Calculated properties

r²SCAN predicts that Chevrel-phase Mo3Te4 has a sum of the elastic compliance constants s11 and s12 at 0 K of 21.0 1/TPa, an elastic compliance S13 at 0 K of -12.1 1/TPa and an elastic compliance S33 at 0 K of 33.9 1/TPa.
r²SCAN gives Hf5Ge3 [P63/mcm] a sum of the elastic compliance constants s11 and s12 at 0 K of 2.84 1/TPa, an elastic compliance S13 at 0 K of -0.60 1/TPa and an elastic compliance S33 at 0 K of 3.91 1/TPa.
r²SCAN gives HgBeSe2 [I-42d] a sum of the elastic compliance constants s11 and s12 at 0 K of 11.9 1/TPa, an elastic compliance S13 at 0 K of -7.35 1/TPa and an elastic compliance S33 at 0 K of 21.7 1/TPa.
r²SCAN gives ordered Ga0.5Al0.5N [Pmc21] an elastic compliance S11 at 0 K of 3.09 1/TPa, an elastic compliance S22 at 0 K of 3.14 1/TPa, an elastic compliance S33 at 0 K of 2.77 1/TPa, an elastic compliance S12 at 0 K of -0.95 1/TPa, an elastic compliance S13 at 0 K of -0.51 1/TPa and an elastic compliance S23 at 0 K of -0.53 1/TPa.
r²SCAN gives La3YO6 [R-3] a sum of the elastic compliance constants s11 and s12 at 0 K of 6.58 1/TPa, an elastic compliance S13 at 0 K of -4.25 1/TPa and an elastic compliance S33 at 0 K of 12.0 1/TPa.
r²SCAN predicts that Ba3Rh(CN)3 [P63/m] has a sum of the elastic compliance constants s11 and s12 at 0 K of 7.65 1/TPa, an elastic compliance S13 at 0 K of -1.44 1/TPa and an elastic compliance S33 at 0 K of 9.95 1/TPa.
r²SCAN gives AsPO5 [P212121] an elastic compliance S11 at 0 K of 4.15 1/TPa, an elastic compliance S22 at 0 K of 12.7 1/TPa, an elastic compliance S33 at 0 K of 8.28 1/TPa, an elastic compliance S12 at 0 K of -1.16 1/TPa, an elastic compliance S13 at 0 K of -1.22 1/TPa and an elastic compliance S23 at 0 K of -5.77 1/TPa.
r²SCAN gives Ta4AlC3 [P63/mmc] a sum of the elastic compliance constants s11 and s12 at 0 K of 1.99 1/TPa, an elastic compliance S13 at 0 K of -0.75 1/TPa and an elastic compliance S33 at 0 K of 3.13 1/TPa.
r2SCAN+rVV10 gives 1T-TiS2 a sum of the elastic compliance constants s11 and s12 at 0 K of 5.69 1/TPa, an elastic compliance S13 at 0 K of -1.53 1/TPa and an elastic compliance S33 at 0 K of 27.3 1/TPa.
r2SCAN+U gives Sr2MnGe2O7 [P-421m] a sum of the elastic compliance constants s11 and s12 at 0 K of 6.56 1/TPa, an elastic compliance S13 at 0 K of -2.56 1/TPa and an elastic compliance S33 at 0 K of 9.86 1/TPa.
r²SCAN predicts that Zr2InN [P63/mmc] has a sum of the elastic compliance constants s11 and s12 at 0 K of 4.04 1/TPa, an elastic compliance S13 at 0 K of -1.62 1/TPa and an elastic compliance S33 at 0 K of 5.59 1/TPa.
r²SCAN gives Al4CO4 [Cmc21] an elastic compliance S11 at 0 K of 4.38 1/TPa, an elastic compliance S22 at 0 K of 7.65 1/TPa, an elastic compliance S33 at 0 K of 6.09 1/TPa, an elastic compliance S12 at 0 K of -1.76 1/TPa, an elastic compliance S13 at 0 K of -1.29 1/TPa and an elastic compliance S23 at 0 K of -2.21 1/TPa.